ZrPt6Sn (P4/mmm, No. 123), Hf-on-Zr substitution (Hf_{Zr}), site fraction 1/4
functional: r2SCAN+SOC
substitution energy: -0.17 eV